| crystal | symmetry | case | theory | D(E) averaged from about 0.2 eV below to about 0.2 eV above E_F [states/eV per atom] |
|---|---|---|---|---|
| Cd₂SSe | Pmmn | (100)-oriented surface, 9.7 Å film | LDA | 0.252 |